First-principles data

rSCAN predicts that Ga2BaLi2 (I4/mmm) has a density of states within about 0.2 eV of the Fermi energy of 0.344 states/eV per atom.

r²SCAN gives Pb_{Mo} (next to 4 Mo and 4 W) in Mo2W (C2/m) (4.17% Pb) a density of states within about 0.4 eV of the Fermi energy of 0.497 states/eV per atom.